Calculated properties

K4Ru2OCl10 [I4/mmm], Ca substituting for K (12-fold site), 25% Ca by DFT-HSE06 => net spin moment of the cell 1 μB, largest spin moment on one atom 1.055 μB
CsFe2S3 [C2/m], neutral Cs vacancy, 24-atom cell by TASK => net spin moment of the cell 1 μB, largest spin moment on one atom 3.066 μB
Co3Ga2Ge [Cmmm], neutral Ge vacancy, 24-atom cell by DFT-HSE06 (remark: doubtful) => net spin moment of the cell 11.93 μB
tetragonal FeSr2AsO6 [I4/m, #87], cobalt incorporated on the iron sublattice, 1/4 substitution by DFT-PBEsol (remark: not the ground state; doubtful: the moment doesn't fit the electron count, so bands are partly filled on this k-mesh) => net spin moment of the cell 18.36 μB, largest spin moment on one atom 3.764 μB
monoclinic ZnY2GeN4 [Pm, #6], carbon incorporated on the nitrogen sublattice (next to 2 Ge), 1/16 substitution by r2SCAN+D3(BJ)-ATM => net spin moment of the cell 1 μB, largest spin moment on one atom 0.537 μB
orthorhombic CdCu2SiS2Se2 [Fmm2, #42], antimony incorporated on the selenium sublattice, 1/8 substitution by DFT-r2SCAN => net spin moment of the cell 1 μB, largest spin moment on one atom 0.181 μB
monoclinic ZrS3 [P2_1/m, #11], iodine incorporated on the sulfur sublattice (site 2 of 3), 1/24 substitution by rev-vdW-DF2 (remark: doubtful) => net spin moment of the cell 0.156 μB, largest spin moment on one atom 0.034 μB
B-Ta2O5, iridium incorporated on the tantalum sublattice, dopant: Ir, 25% by DFT-r2SCAN => net spin moment of the cell 2 μB
monazite-type CaSeO4, fluorine incorporated on the oxygen sublattice (site 4 of 4), 1/16 substitution by AM05 => net spin moment of the cell 1 μB, largest spin moment on one atom 0.228 μB
trigonal CdI2 [P-3m1, #164], indium incorporated on the cadmium sublattice (site 3 of 3), 1/12 substitution by MS-B86bl => net spin moment of the cell 1 μB, largest spin moment on one atom 0.339 μB
α-PbO2-type SnO2 [Pbcn, #60], manganese incorporated on the tin sublattice, dopant: Mn, 25% by LDA+U => net spin moment of the cell 3 μB, largest spin moment on one atom 2.959 μB
α-V2Zn3O8, copper incorporated on the zinc sublattice (site 1 of 2), 1/6 substitution by r2SCAN+D3(BJ)-ATM => net spin moment of the cell 1 μB, largest spin moment on one atom 0.679 μB
kesterite ZnCu2GeS4, nickel incorporated on the germanium sublattice, 1/5 substitution by DFT-PBEsol => net spin moment of the cell 2 μB, largest spin moment on one atom 0.921 μB
monoclinic VLaO4 [P2_1/c, #14], indium incorporated on the vanadium sublattice, 1/4 substitution by r2SCAN+D3(BJ)-ATM => net spin moment of the cell 2 μB, largest spin moment on one atom 0.872 μB
triclinic TiTl3OF5 [P1, #1], niobium incorporated on the titanium sublattice, 1/4 substitution by DFT-PBEsol => net spin moment of the cell 0.917 μB
Ba2LaTaO6 [R-3], Cd substituting for La, 1 in 4 by DFT-HSE06 (remark: doubtful) => net spin moment of the cell 1 μB